First-principles data

crystal & case & theory & remark & result \\
\hline
aqueous cleavage of the Si-Si bond of SiH$_2$-Si on an edge of a ten-atom silicon cage capped with H, as on a (100) face (a cluster model of silicon), by water (helped by H$_3$PO$_4$) & 3 extra explicit H2O, [etchant] = 1 M, direct route, no adduct & r2SCAN-D4/SMD//B3LYP-D4 & this method missed its lab check; the change with temperature is unreliable & log10 of the per-bond transition state theory rate in s⁻¹ at 80 °C in 1 M etchant -7.4; log10 of the per-bond transition state theory rate in s⁻¹ at 160 °C in 1 M etchant -5.5 \\
wet-etch step in which H3PO4 in water breaks the Nb-O bond of the Nb2O5 cluster model NbO(OH)2-ONbO(OH)2 & 3 further explicit waters, etchant at 1 mol/L, a path on which the metal first binds the new group & r2SCAN-D4/SMD//B3LYP-D4 & this method missed its lab check; the change with temperature is unreliable; the metal has fewer neighbors than in many solids, so may react far more easily than its film; the metal may hold too few waters; ωB97M-V's barriers on metals are below measured ones; forms with a further bridge, which can be much lower, were left out & log10 of the per-bond transition state theory rate in s⁻¹ at 80 °C in 1 M etchant 7.8; log10 of the per-bond transition state theory rate in s⁻¹ at 160 °C in 1 M etchant 8.6 \\
the aqueous cleavage of the Ge-N bond of GeF3-NHGe(OH)3 (a cluster model of the oxidised surface of a nitride of Ge) by H2O2 (keeping its O-O bond) & 3 further explicit waters, etchant at 1 mol/L, associative path & PBE0-D3(BJ)/SMD//B3LYP-D4 & this method missed its lab check; the change with temperature is unreliable; rough, as its top isn't a saddle & log10 of the per-bond transition state theory rate in s⁻¹ at 80 °C in 1 M etchant 5.3 \\
Si–Si bond cleavage by aqueous NH$_2$O⁻ at the (100)-like Si(OH)$_2$-Si edge site of the H-terminated Si10 cage cluster & associative attack at 1 molar etchant, with 3 more water molecules included explicitly & LC-ωPBE-D3(BJ)/SMD//B3LYP-D4 & this method missed its lab check; the change with temperature is unreliable & log10 of the per-bond transition state theory rate in s⁻¹ at 80 °C in 1 M etchant 5.5 \\
H$_3$PO$_4$-mediated Si–Ge bond hydrolysis in Si(OH)$_3$–GeH$_3$ (SiGe cluster model) in water & associative attack at 1 molar etchant, with 3 more water molecules included explicitly & r2SCAN-D4/SMD//B3LYP-D4 & this method missed its lab check; the change with temperature is unreliable; ωB97M-V's barriers for Ge and SiGe are far above those from measured etch rates & log10 of the per-bond transition state theory rate in s⁻¹ at 80 °C in 1 M etchant -0.8; log10 of the per-bond transition state theory rate in s⁻¹ at 160 °C in 1 M etchant -0.3 \\
water-induced Ge–Ge bond scission in the Ge(OH)F$_2$-GeH$_3$ cluster model of germanium in aqueous solution & associative mechanism, in pure water, 3 extra water molecules treated explicitly & ωB97M-V/C-PCM//B3LYP-D4 & this method missed its lab check; the change with temperature is unreliable; ωB97M-V's barriers for Ge and SiGe are far above those from measured etch rates & log10 of the Eyring rate constant per bond (s⁻¹) in pure water at 80 °C -16.0; log10 of the Eyring rate constant per bond (s⁻¹) in pure water at 160 °C -12.3 \\
Si-N hydrolysis in Si(OSiH$_3$)$_3$-NHSiH$_3$ (SiON cluster model, aqueous, NH$_3$-assisted) & associative attack at 1 molar etchant, with 3 more water molecules included explicitly & LC-ωPBE-D3(BJ)/SMD//B3LYP-D4 & this method missed its lab check; the change with temperature is unreliable; ωB97M-V's Si-N barriers are far below those from measured etch rates & log10 of the per-bond transition state theory rate in s⁻¹ at 80 °C in 1 M etchant 2.8 \\
the aqueous oxidation of the Cd-S bond of Cd(OH)(H2O)2-SH (a cluster model of CdS) by H2O2 & 3 further explicit waters, etchant at 1 mol/L, multistep oxidation & r2SCAN-D4/SMD//B3LYP-D4 & this method missed its lab check; the change with temperature is unreliable; the metal has fewer neighbors than in many solids, so may react far more easily than its film; the metal may hold too few waters; ωB97M-V's barriers on metals are below measured ones & log10 of the per-bond transition state theory rate in s⁻¹ at 80 °C in 1 M etchant 2.8 \\